- β-silicon nitride, N antisite on the Si site (NSi), total spin moment of 0 μB in the -1 charge state and 1 μB in the -2 charge state: HSE06 + one-dimensional multiphonon theory (remark: depends on where the coupling is taken; such values missed their lab check badly, and real capture can be far faster) direct multiphonon electron capture cross-section at room temperature, charge state -1 5.3e-23 cm², direct multiphonon electron capture cross-section at 150 K, charge state -1 5.7e-24 cm², direct multiphonon electron capture cross-section at 450 K, charge state -1 2.6e-22 cm², electron capture coefficient Cn at room temperature by direct multiphonon capture, initial charge state -1 7.4e-16 cm³/s, activation energy of the electron capture cross-section near 300 K, charge state -1 0.09 eV
- monoclinic HfO2 (space group P21/c), Al on Hf's site, net spin 1 μB at charge 0 and 0 μB at charge -1: DD-r2SCAN + one-dimensional multiphonon theory with HSE06 coupling (remark: the same atoms are lower as another defect; the host also self-traps holes; from an extrapolated curve; near or past the s-wave limit, so it only shows fast capture; such values missed their lab check badly, and real capture can be far faster) σp (direct multiphonon, 300 K, q = -1) 1.2e-12 cm²
- IGZO (InGaZnO4) (space group P2/m, monoclinic), Ga vacancy defect (VGa), ordered cations, spin moment of 1 μB in the -2 charge state and 0 μB in the -3 charge state: HSE06 + one-dimensional multiphonon theory (remark: one charge is never the lowest (negative U); the same atoms are lower as another defect; the carrier changes its orbital on the way; from an extrapolated curve; other routes probably dominate; such values missed their lab check badly, and real capture can be far faster) σp (direct multiphonon, 300 K, q = -3) 2.6e-16 cm², σp (direct multiphonon, 150 K, q = -3) 2.1e-16 cm², σp (direct multiphonon, 450 K, q = -3) 3.8e-16 cm², hole capture coefficient Cp at room temperature by direct multiphonon capture, initial charge state -3 2.1e-09 cm³/s, local Arrhenius activation energy of the cross-section for capturing a hole at charge -3, near 300 K 0.02 eV
- 4H-SiC (space group P63mc), Cu on Si's site, on the hexagonal site of Si, net spin 2 μB at charge -1 and 1 μB at charge -2: HSE06 + one-dimensional multiphonon theory (remark: from an extrapolated curve; other routes probably dominate; such values missed their lab check badly, and real capture can be far faster) direct multiphonon electron capture cross-section at room temperature, charge state -1 1.5e-22 cm², direct multiphonon electron capture cross-section at 150 K, charge state -1 2.3e-23 cm², direct multiphonon electron capture cross-section at 450 K, charge state -1 6.5e-22 cm², electron capture coefficient Cn at room temperature by direct multiphonon capture, initial charge state -1 2.9e-15 cm³/s, activation energy of the electron capture cross-section near 300 K, charge state -1 0.08 eV, σp (direct multiphonon, 300 K, q = -2) 2.9e-23 cm²
- gallium nitride (GaN), vacancy–F complex (VGa–FN), total spin moment of 1 μB in the 0 charge state and 0 μB in the -1 charge state: DD-r2SCAN + one-dimensional multiphonon theory with HSE06 coupling (remark: other routes probably dominate; depends on where the coupling is taken; such values missed their lab check badly, and real capture can be far faster) direct multiphonon electron capture cross-section at room temperature, charge state 0 3.4e-24 cm²